clean Co(0001), reaction Mo(NtBu)2(NMe2)2 → C12H29MoN4* + H* (by C-H scission; Mo(NtBu)2(NMe2)2 = bis(tert-butylimido)bis(dimethylamido)molybdenum), 1.47 nm² supercell by r2SCAN+rVV10 => atoms-in-molecules (AIM) charge of the reacting Co atom at the transition state 0.07 e, atoms-in-molecules (AIM) charge of the reacting C atom at the transition state 0.21 e, atoms-in-molecules (AIM) charge of the reacting H atom at the transition state -0.11 e